Calculations on Ba3ScAl2O8 (space group C2/m, monoclinic) with r2SCAN meta-GGA yield an effective mass of holes at 6° to the bc-plane normal of 1.7 mₑ, a m_h* along b of 2.9 mₑ and a hole eff. mass (6° from c) of 5.4 mₑ.

Calculations on K2Zr(OH)6 (space group R-3, rhombohedral) with r2SCAN meta-GGA yield an effective hole mass parallel to the ab plane of 11 mₑ and a hole effective mass along c of 5.6 mₑ.

Calculations on C13H15NO3 (space group P-1, triclinic) with r2SCAN+rVV10 yield a m* of holes at 2° from the a-axis of 2.9 mₑ and a m_h* at 11° from [111] of 18 mₑ.

With r2SCAN meta-GGA, we obtain for Rb2ThO3 (space group C2/m, monoclinic) an effective mass of holes at 11° to the bc-plane normal of 3.4 mₑ, a m_h* along b of 3.4 mₑ and a hole eff. mass (11° from c) of 5.7 mₑ.

With r2SCAN+rVV10, we obtain for YBi2S4Cl (space group C2/m, monoclinic) an effective mass of holes at 14° to the bc-plane normal of 0.71 mₑ, a m_h* along b of 0.89 mₑ and a hole eff. mass (14° from c) of 2.7 mₑ.

Calculations on PbMnI4 (space group C2/m, monoclinic) with r2SCAN+U+rVV10 yield a hole eff. mass (12° from c) of 0.48 mₑ, a m_h* along b of 1.3 mₑ and an effective mass of holes at 12° to the bc-plane normal of 1.5 mₑ.

Calculations on Li6SeBr2Cl2 (space group C2/m, monoclinic) with r2SCAN meta-GGA yield a hole effective mass along a of 2.2 mₑ and a m_h* along b of 5.7 mₑ.

With r2SCAN meta-GGA, we obtain for Rb3Ho(AsO4)2 (space group P-3m1, trigonal) an effective hole mass parallel to the ab plane of 9.7 mₑ and a hole effective mass along c of 4.8 mₑ.

With r2SCAN+U+rVV10, we obtain for RbMnICl2 (space group P21/m) a m_h* at 17° from [101] of 5.2 mₑ, a m_h* along b of 7.3 mₑ and a m_h* at 9° from [10−1] of 12 mₑ.

Calculations on Fr2HgF5 (space group P4/mmm) with r2SCAN meta-GGA yield a hole effective mass along c of 0.47 mₑ.

Calculations on CH5N5O (space group Fdd2, orthorhombic) with r2SCAN+rVV10 yield a hole effective mass along c of 3.7 mₑ and a hole effective mass along a of 4.5 mₑ.

Calculations on K7O2Cl3 (space group I4/mmm, tetragonal) with r2SCAN+rVV10 yield an effective hole mass parallel to the ab plane of 1.2 mₑ.

With r2SCAN meta-GGA, we obtain for InAlS3 (space group P6_1, hexagonal) an effective hole mass parallel to the ab plane of 7.9 mₑ and a hole effective mass along c of 1.8 mₑ.

With r2SCAN meta-GGA, we obtain for Cu3AsS4 (space group Pmn21) a hole effective mass along a of 0.64 mₑ, a m_h* along b of 1.2 mₑ and a hole effective mass along c of 1.4 mₑ.

Calculations on Rb4Mg2PbSn (space group Amm2, orthorhombic) with r2SCAN meta-GGA yield a m_h* along b of 0.76 mₑ, a hole effective mass along a of 1.6 mₑ and a hole effective mass along c of 4.0 mₑ.

Calculations on Sr3MgSi2O8 (space group P-3m1, trigonal) with r2SCAN meta-GGA yield an effective hole mass parallel to the ab plane of 5.7 mₑ and a hole effective mass along c of 2.5 mₑ.